At the r2SCAN level, PrBiHf2O7 (space group P21) shows a volume of 14.2 Å³/atom.